In3Ga4P6As (space group R3m); r2SCAN; E_form: -0.42 eV/atom
TiGaAl2 (space group I4/mmm); PBEsol; Debye characteristic temperature from elastic data: 576.3 K
CaYRh4 (space group F-43m); PET-OMAD-S (machine-learned potential); E_form: -0.57 eV/atom
GaAl7P8 (space group P3m1); PBEsol; K_0: 87 GPa